Calculated properties

At the r2SCAN level, Zn substituting for Ru at the Σ5 (310)[001] symmetric tilt grain boundary in CsCl-type RuAl (substituting for Ru 2.5 Å from the boundary plane, one solute atom per 0.84 nm²) (remark: not checked against measurements) shows an E_seg relative to a substitutional site in bulk RuAl (negative if bound) of 0.41 eV.